Calculated properties

With r²SCAN, we obtain for LuBi2ReO8 (Cm) a net magnetization of 0.0 μB per atom.

With r²SCAN, we obtain for RhPd2H2 (I4/mmm, #139) a net magnetization of 0.2 μB per atom.

With r²SCAN, we obtain for LiZn2Ga (Fm-3m, #225) a net magnetization of 0.0 μB per atom.

With r2SCAN+rVV10, we obtain for yellow-phase cesium tin iodide a net magnetization of 0.0 μB per atom.

With r2SCAN+rVV10, we obtain for Sr3Ru(CN)4 (R3m, #160) a net magnetization of 0.0 μB per atom.

With r²SCAN, we obtain for LiSr2Ge6 (Amm2, #38) a net magnetization of 0.0 μB per atom.

With r²SCAN, we obtain for Ca6PbSBr6Cl6 (R-3, #148) a net magnetization of 0.0 μB per atom.

With r²SCAN, we obtain for TiMo (Imma, #74) a net magnetization of 0.0 μB per atom.

With r2SCAN+rVV10, we obtain for ordered ZnGe0.5Si0.5N2 (Pc, #7) a net magnetization of 0.0 μB per atom.

Calculations on ordered GaAs0.75P0.25 (P-43m, #215) with r2SCAN+rVV10 yield a net magnetization of 0.0 μB per atom.

With r²SCAN, we obtain for RbAlTiO4 (C2) a net magnetization of 0.0 μB per atom.

With PBEsol, we obtain for LuRh7 (Fm-3m, #225) a net magnetization of 0.0 μB per atom.